{"formula": "titanium vanadium carbide (TiV₃C₃)", "sg": "R3m", "case": "+1.5% biaxial strain in the (0001) plane", "xc": "GFN1-xTB (tight binding)", "cell volume per atom [A^3/atom]": 9.9}